Calculated properties

We ran MACE-MPA-0 (machine-learned potential) on Ca₂ZnCdP₂ (No. 10) and found that its heat of formation is -0.70 eV atom⁻¹. We ran r2SCAN+D3(BJ) on Cu₂Sb₂SeSTe₂ (No. 10) (remark: doubtful: it includes the strain energy of another functional's geometry) and found that its heat of formation is -0.11 eV atom⁻¹. When SnMoSe₃Te (No. 6) is calculated with r²SCAN (remark: doubtful: it includes the strain energy of another functional's geometry), the heat of formation is -0.22 eV atom⁻¹. When Ti3Ru (Cmcm) is calculated with OFR2 (remark: doubtful: it includes the strain energy of another functional's geometry), the heat of formation is -0.36 eV atom⁻¹. We ran r2SCAN+rVV10+SOC on a freestanding sheet of HfSSe (No. 8) (1 layer) (remark: doubtful: it includes the strain energy of another functional's geometry) and found that its heat of formation is -1.64 eV atom⁻¹. When BiSF (No. 186) is calculated with GGA-PBEsol, the heat of formation is -1.25 eV atom⁻¹. When Zr2Se3Te (C2/m) is calculated with MS-B86bl (remark: doubtful: it includes the strain energy of another functional's geometry), the heat of formation is -1.24 eV atom⁻¹. We ran HSE on Ba₂UMnS₄O₂ (No. 139) (remark: doubtful: it includes the strain energy of another functional's geometry) and found that its heat of formation is -2.27 eV atom⁻¹. We ran vdW-DF2 on MgIrRhAl (No. 216) and found that its heat of formation is -0.85 eV atom⁻¹. In the lab, MgMoO4 (C2/m) shows a formation enthalpy of -329.9 kcal/mol, or -2.384 eV/atom (298 K). When MgMoO₄ (magnesium molybdate) (No. 15) is calculated with r2SCAN+D3(BJ), the heat of formation is -2.46 eV atom⁻¹. In the lab, CdSe (P63mc) shows a formation enthalpy of -145.62 kJ/mol. When CdSe (cadmium selenide) (No. 59) is calculated with GGA-PBEsol, the heat of formation is -0.49 eV atom⁻¹. When Ti₆Ag₃Au₅ (No. 38) is calculated with r²SCAN (remark: doubtful), the heat of formation is -0.31 eV atom⁻¹. We ran r2SCAN+D4 on a freestanding sheet of Bi₂Sb₂S₃Te₃ (No. 10) (1 layer) and found that its heat of formation is -0.23 eV atom⁻¹. When In3Ga3N3PAs2 (P1) is calculated with PET-OMAD-S (machine-learned potential), the heat of formation is 0.03 eV atom⁻¹. We ran r2SCAN+SOC on Ta₂InSe₂S₂ (No. 44) (remark: doubtful: it includes the strain energy of another functional's geometry) and found that its heat of formation is -0.98 eV atom⁻¹. When SnMoO₄ (No. 109) is calculated with r²SCAN (remark: not the ground state; doubtful: it includes the strain energy of another functional's geometry), the heat of formation is -1.95 eV atom⁻¹. We ran HSE on Mg₃ZnHf₄N₈ (No. 5) and found that its heat of formation is -1.32 eV atom⁻¹. When MgYRh (No. 62) is calculated with r²SCAN, the heat of formation is -0.68 eV atom⁻¹. We ran PET-OMat-S (machine-learned potential) on Au₄Ag₅ (No. 139) and found that its heat of formation is -0.06 eV atom⁻¹. We ran PET-MAD-S 1.6 (machine-learned potential) on HfV6Sn6 (P6/mmm) and found that its heat of formation is -0.17 eV atom⁻¹. We ran GGA-PBEsol on BaNb2O6 (Pbam) and found that its heat of formation is -2.95 eV atom⁻¹. We ran PET-OMAD-S+D3(BJ) (machine-learned potential) on AgLiCdSiSe₂S₂ (No. 1) and found that its heat of formation is -0.65 eV atom⁻¹. When HfZr₃S₈ (No. 166) is calculated with r2SCAN+D3(BJ), the heat of formation is -1.87 eV atom⁻¹. We ran LDA on Hg₂MgZnSe₄ (No. 82) (remark: doubtful: it includes the strain energy of another functional's geometry) and found that its heat of formation is -0.57 eV atom⁻¹. We ran r²SCAN on CoNiB2 (C2/m) and found that its heat of formation is -0.26 eV atom⁻¹. We ran PET-OMat-S (machine-learned potential) on ZrTiI₅Br (No. 8) (remark: doubtful: it includes the strain energy of another functional's geometry) and found that its heat of formation is -1.11 eV atom⁻¹. When SrSe₃ (No. 113) is calculated with GGA-PBEsol, the heat of formation is -1.01 eV atom⁻¹. We ran HSE on Nb₄BSi (No. 124) (remark: doubtful: it includes the strain energy of another functional's geometry) and found that its heat of formation is -0.68 eV atom⁻¹. When Ba5Pb3O8 (I4mm) is calculated with PBEsol+D3(BJ) (remark: doubtful: it includes the strain energy of another functional's geometry), the heat of formation is -2.05 eV atom⁻¹. When AgNbSeS₂ (No. 36) is calculated with r²SCAN, the heat of formation is -0.75 eV atom⁻¹. When Sr₃SSe₂ (No. 164) is calculated with r2SCAN+D3(BJ)-ATM, the heat of formation is -2.45 eV atom⁻¹. When PtAg₅ (No. 123) is calculated with HSE (remark: doubtful: it includes the strain energy of another functional's geometry), the heat of formation is -0.01 eV atom⁻¹.